Calculated properties

| Formula | Space group | System | Method | Remark | Result |
|---|---|---|---|---|---|
| O3SnSr | Imma | N atom occupying an O lattice site (3-fold site), 1 out of 24 | SevenNet-0 (machine-learned potential) | - | substitutional energy 4.92 eV |
| Ge3Si3N8 | Pm | neutral Si vacancy (site 3 of 3), 28-atom cell, from the pure elements | PET-OMat-S (machine-learned potential) | - | defect formation energy 10.93 eV |
| Fe | - | (110) film, about 14 Å thick | PBE | - | net spin moment 2.26 μB/atom |
| CNb2 | Pnma | neutral C-site vacancy, C-rich environment, 24 atoms per supercell | PBEsol | - | defect formation energy 3.04 eV |
| PtPdGeSi | Pmn21 | (100) surface, 7.2 Å film | PBE | - | average DOS within approximately ±0.2 eV of the Fermi level 0.400 states/eV per atom |
| ordered ZnSn0.5Si0.25Ge0.25O3 | R3 | - | PBE+D3 | doubtful: it includes the strain energy of another functional's geometry | ΔH_mix relative to Zn2SnGeO6 (R3) and Zn2SnSiO6 (R3) 4.093 meV per atom |
| As2GaIn2P (010) | Imm2 | film 4.2 angstroms in thickness | PBEsol | - | VBM depth below vacuum 4.98 eV |
| ZnIn2Te2Se2 | Fmm2 | - | PBEsol | - | ΔHf -0.43 eV atom⁻¹ |
| Hf8C5 | R-3m | O substituting for C (site 3 of 3), 1 in 10 | PBEsol | - | average DOS within approximately ±0.4 eV of the Fermi level 0.365 states/eV per atom |
| P2Te3 | Pnma | (010) surface, 3.8 Å film | PBE | - | specific surface energy 0.03 J/m2 |
| demicheleite-(I) (BiIS) | - | (010) face, film 4.2 angstroms in thickness | PBE+D3 | doubtful: it includes the strain energy of another functional's geometry | specific surface energy 0.36 J/m2 |
| LiBiAlTaO6 | P4mm | - | PBE | - | average volume per atom 12.1 Å³/atom |